Computed values

crystal; symmetry; case; experiment; functional; remark; result
tetragonal BaSr2LaIn4; I4/mmm; -; -; WC; doubtful: it includes the strain energy of another functional's geometry; formation energy referenced to the P4/mmm phases of Sr3LaIn4 and Ba3LaIn4 1.448 meV atom⁻¹
monoclinic Mg2Sn3ZnO6; Pm; neutral V_{Mg} center (site 1 of 2), 24-atom supercell; -; r²SCAN+D3(BJ); -; "average displacement of first-nearest-neighbor atoms away from the defect site 0.104 Å; maximum atomic displacement in the host lattice 0.219 Å"
tetragonal ordered Ba0.5Sr0.25Ca0.25; P4mm; Cs_{Ba} center (next to 8 Ba, 4 Ca and 2 Sr), 1 out of 16; -; r2SCAN; -; average DOS within approximately ±0.4 eV of the Fermi level 1.337 states/eV per atom
tetragonal TiRh5As; P4/mmm; -; -; WC; -; average DOS within approximately ±0.4 eV of the Fermi level 0.832 states/eV per atom
tetragonal Zr4Bi2Sb; I-42d; -; -; MS0; -; average DOS within approximately ±0.4 eV of the Fermi level 0.732 states/eV per atom
Zn2HgBiI3; Pm; -; -; LDA; -; computed band gap 0.3 eV
monoclinic ordered W0.5Mo0.5S0.5Se1.5; Pm; -; -; PET-MAD-S 1.6+D3(BJ) (machine-learned potential); without LO-TO splitting; top zone-centre optical mode 399 1/cm
orthorhombic ScSCl; Pmmn; 2D slab, 2-layer; -; rev-vdW-DF2; -; ionization potential (IP) 6.9 eV
rhombohedral ordered Mg0.5Zn0.5Ga2O4; R3m; -; Mg0.5Zn0.5Ga2O4 (alloy, spinel, Fd-3m): optical gap 4.75 eV (single crystal, optical absorption); evGW@r²SCAN; -; "computed largest spacing between adjacent energy levels near the Fermi level 5.146 eV; computed energy separation between the highest filled and lowest empty states 5.146 eV"
orthorhombic InGa2As3; C2221; -; -; r²SCAN+SOC; doubtful: it includes the strain energy of another functional's geometry; E_f -0.4 eV atom⁻¹
tetragonal Rb3NiO2(100) slab; P42/mnm; film thickness 6.2 Å; -; r2SCAN; -; "average nearest-neighbor distance ⟨d_NN⟩ 2.184 Å; film thickness (nucleus to nucleus) 4.561 Å; minimum distance between any two atoms 1.698 Å"
tetragonal ordered Ba1.5Ca0.5Mg; P4/mmm; neutral V_{Ba} center (8-fold site), 24-atom supercell; -; vdW-DF-C09; -; average DOS within approximately ±0.4 eV of the Fermi level 1.096 states/eV per atom
monoclinic LiCa2RuO6; P21/c; neutral V_{Ca} center, relative to the pure elements, supercell of 40 atoms; -; MACE-MPA-0 (machine-learned potential); -; formation energy 8.0 eV
orthorhombic ordered ZnS0.2Te0.8(100) slab; Imm2; film thickness 8.4 Å; -; r2SCAN; -; EA 3.2 eV
Ga2AlP2As; P3m1; neutral P-on-As antisite (next to 1 Al and 3 Ga), 36-atom cell, from the pure elements; -; rSCAN; doubtful: it includes the strain energy of another functional's geometry; formation energy -0.2 eV
MoO2; -; (111) film, about 8 Å thick, with S for the outermost O; -; PBEsol; -; WF 5.5 eV
monoclinic ScSbO4(001) slab; P21/c; film thickness 13.2 Å; -; r2SCAN; -; computed lowest direct bandgap 2.698 eV
tetragonal YSc5N6; P4/mmm; neutral V_{N} center (site 3 of 4), 48-atom supercell; -; r2SCAN; -; "average displacement of first-nearest-neighbor atoms away from the defect site 0.084 Å; maximum atomic displacement in the host lattice 0.121 Å"
Ca2Pt2Ge; Fdd2; -; -; HSE06; -; average DOS within approximately ±0.2 eV of the Fermi level 0.296 states/eV per atom
orthorhombic CaMn2NAs; Cmcm; neutral V_{As} center, relative to the pure elements, supercell of 30 atoms; -; BEEF-vdW; doubtful: it includes the strain energy of another functional's geometry; formation energy 3.1 eV
orthorhombic TiVO4(001) slab; Pmma; film thickness 9.4 Å; -; r2SCAN; -; "average nearest-neighbor distance ⟨d_NN⟩ 1.885 Å; film thickness (nucleus to nucleus) 8.078 Å; minimum distance between any two atoms 1.861 Å"
antifluorite dipotassium polonide(111) slab; -; film thickness 19.1 Å; -; HSE06; -; computed lowest direct bandgap 2.348 eV
monoclinic Cu2HfSe3; P21/m; -; -; r²SCAN+D3(BJ); -; electron effective mass m* 0.50 m_0
FeNi6Ge; P4/mmm; -; -; optB86b-vdW; -; "average DOS within approximately ±0.4 eV of the Fermi level 0.852 states/eV per atom; spin polarization ratio near the Fermi energy -32.99 %; largest atomic spin magnetic moment 2.867 Bohr magnetons"